Calculated properties

Task: estimate the r2SCAN result for orthorhombic Ca2 La1 Pt3 (Cmmm, #65).
Answer: resistivity times mean free path along worst axis 17.7 ×10⁻¹⁶ Ω m²

Task: estimate the r2SCAN result for tetragonal Ge2 Mg3 (P43212, #96).
Answer: resistivity times mean free path along worst axis 34.2 ×10⁻¹⁶ Ω m²